DFT results

1. (110) CsRbPtCl6 surface (F-43m, #216), 3.7 Å thick: HSE06@PBE calculated lowest direct bandgap 3.717 eV
2. (11-20) LiYS2 surface (R-3m, #166), 7.7 Å thick: DFT-PBEsol calculated lowest direct bandgap 2.194 eV
3. (11-20) Cd2SeTe surface (P3m1, #156), 4.5 Å thick: HSE06@PBE calculated lowest direct bandgap 2.863 eV
4. (100) La2GaAlO6 surface (I4/m, #87), 10.8 Å thick: HSE06@PBE calculated lowest direct bandgap 5.040 eV